formula; case; functional; remark; result
NH3 on Br/Mo(321) at an Br precoverage of 6.3 atoms/nm²; 1.11 nm² of surface per periodic cell; RPBE//rev-vdW-DF2; "the same calculation in rev-vdW-DF2 missed its lab check on clean surfaces; the layer rearranges into a higher form than its reference, and a lower one may exist"; "adsorption energy E_ads (negative = bound) -0.46 eV; adsorption energy relative to that on the clean surface (positive = destabilized) 0.30 eV"
N2H4 on Ru(10-15) with 0.6 p-cymene nm⁻² preadsorbed; 1.69 nm² cell, cymene: p-cymene; optB88-vdW//rev-vdW-DF2; "the same calculation in rev-vdW-DF2 missed its lab check on clean surfaces; the search may have missed a lower arrangement of the layer"; adsorption energy E_ads (negative = bound) -1.88 eV